monoclinic Sr2HfPtO6 (No. 12), -1.5% isotropic strain within the (001) plane; DFT (r2SCAN) (remark: without LO-TO splitting); highest zone-center phonon frequency: 829 cm-1
rhombohedral In2Al5P3As4 (No. 160), -4.5% [0001] uniaxial strain; DFT (PBEsol); lowest optical phonon at the zone centre (negative if imaginary): 35.19 cm⁻¹
monoclinic SbAsSSe2 (No. 12); rVV10; volume: 25.3 Å³/atom
rhombohedral Ge3Bi2Se2Te4 (No. 160); optPBE-vdW; density of states within about 0.4 eV of the Fermi level: 0.252 states/eV per atom
hexagonal Zr2TaB6 (No. 191); DFT (r2SCAN); density of states within about 0.2 eV of the Fermi level: 0.191 states/eV per atom
tetragonal KTaAs2 (No. 122), +1.6% biaxial strain parallel to (001), zero out-of-plane strain; GW (G0W0@HSE06); theoretical smallest direct gap: 1.188 eV
hexagonal YNi3Mn2 (No. 191); PBEsol+SOC; theoretical band gap: 0.00 eV
SnZn4S5 (Imm2); DD-RSH-CAM+SOC; theoretical smallest direct gap: 1.959 eV